[r2SCAN+rVV10] hexagonal In2S3 (space group #169): widest phononic band gap = 7 cm-1
[r2SCAN+rVV10] orthorhombic SnCdCu2Te2Se2 (space group #42): widest phononic band gap = 6 cm-1
[r2SCAN+U] trigonal RuMnCaO6 (space group #149): widest phononic band gap = 28 cm-1
[r2SCAN+U] monoclinic HfMnSr2O6 (space group #12): widest phononic band gap = 111 cm-1
[r2SCAN] monoclinic BeMgS2 (space group #8): widest phononic band gap = 6 cm-1
[r2SCAN+rVV10] rhombohedral InBiS2 (space group #160): widest phononic band gap = 0 cm-1
[r2SCAN+rVV10] triclinic In2ZnTeSe3 (space group #1): widest phononic band gap = 19 cm-1